At the MS-PBEl level, monoclinic Ca2O6RuSb (C2/m) shows a net magnetic moment μ of 0.1 μB per atom.

According to r2SCAN+rVV10, orthorhombic CoMnNi2 (Pmmm) (-0.75% isotropic strain within the (001) plane) has a net magnetic moment μ of 0.0 μB per atom.

According to DFT (PBEsol), rhombohedral AuCa2Co3 (R-3m) has a net magnetic moment μ of 0.6 μB per atom.

At the r2SCAN+SOC level, rhombohedral Co3Ni (R-3m) shows a net magnetic moment μ of 1.5 μB per atom.